compound & space group & case & theory & mean initial-state estimate of the S 2p3/2 binding energy [eV] & range of the initial-state estimates of S 2p3/2 over the sites [eV] \\
\hline
cinnabar (mercury sulfide) & P3_121 & element: S & r²SCAN, initial state alone & 160.62 & 0.00 \\